Computed values

According to GGA-PBEsol, the band of the Si-O stretch of OH bonded to Si (the lower in wavenumber of 2 such; one mode per cell) at the reacting site after the step Zn-O-H* + Hf(NMe2)4 → Zn-O-Hf(NMe2)3* + HNMe2 (earlier: ZnMe2 binds at O-H and loses Me as CH4, then H2O replaces the grafted group's Me with OH, releasing CH4) on (101)-oriented alpha-cristobalite SiO₂ with 4.9 Q3 Si-OH surface sites per nm² (1.6 nm² cell) (remark: such values missed their lab check in r2SCAN+rVV10; the product may have lower forms) has a harmonic vibrational frequency of 897 cm⁻¹.